1. Tl2FeFCl3 (space group Immm): DFT-PBEsol (remark: not the ground state) computed energy band gap 0.00 eV
2. Sb₂CuTe₄ (space group P3m1, No. 156): rev-vdW-DF2 computed energy band gap 0.00 eV
3. WLi₈Se₃O₁₆ (space group P2, No. 3): DSH computed energy band gap 6.16 eV
4. CdPb₃S₂Se₂ (space group R3m, No. 160): TASK computed energy band gap 1.57 eV
5. TaMo6Cr (space group C2/m), Cmmm order: HSE12s computed energy band gap 0.00 eV
6. PbCa₂Cl₆ (space group P3̄1m, No. 162), ordering with P3̄1m symmetry, 33% of pairs unlike: HSE06+D3 computed energy band gap 4.58 eV
7. As4Te3S3 (space group Cm), +1.2% biaxial strain in the (001) plane: rev-vdW-DF2 computed energy band gap 0.63 eV
8. ordered Hf₀.₅Zr₀.₅As₀.₅P₀.₅ (space group P6̄m2, No. 187): DFT (r2SCAN) computed energy band gap 0.00 eV
9. Ge3Bi2Te6 (space group R-3m): hybrid DFT (HSE06) computed energy band gap 0.97 eV; vs experimental value: band gap = 0.24 eV (0 K)
10. Al₃NiY₃Ge₂ (space group P6̄2m, No. 189): r2SCAN-L computed energy band gap 0.00 eV
11. NiFe₇ (space group Cmmm, No. 65), +3.6% biaxial strain parallel to (001), zero out-of-plane strain: DFT-PBEsol computed energy band gap 0.00 eV
12. Mo₂VS₄Te₂ (space group P3m1, No. 156): HSE06+D3(BJ) computed energy band gap 0.00 eV
13. AuTePSe (space group R3m, No. 160): HSEsol computed energy band gap 0.30 eV
14. TaAlW2Mo2 (space group I4/mmm): DFT (r2SCAN) computed energy band gap 0.00 eV
15. Sc₂SeTe₂ (space group R3m, No. 160), (0001) biaxial strain, ε = -2.4%: OFR2 computed energy band gap 0.27 eV
16. Sn₈PdNi (space group C222, No. 21): DFT (r2SCAN) computed energy band gap 0.00 eV
17. LaO2 (space group Fm-3m): AM05 computed energy band gap 0.00 eV
18. PN₂Cl₅ (space group P1, No. 1), pressurized to 1.5 GPa: HSE06+D3 computed energy band gap 4.35 eV
19. Zn₄Co₂Y₃ (space group P6̄, No. 174): rMS-RPBEl computed energy band gap 0.00 eV
20. LaRuPbSi (space group P21/m): hybrid DFT (HSE06) computed energy band gap 0.00 eV
21. MgGeZnSe₃ (space group P3m1, No. 156), pressurized to 0.5 GPa: r2SCANh computed energy band gap 0.63 eV
22. Au2CuAs (space group P4/mmm): DFT-PBEsol computed energy band gap 0.00 eV
23. Zn₃Se₂Te (space group I4̄m2, No. 119): hybrid DFT (HSE06) computed energy band gap 2.02 eV
24. ordered Sn₀.₅Ge₀.₅Pb₃ (space group Pmm2, No. 25), pressurized to 1 GPa: OFR2 computed energy band gap 0.00 eV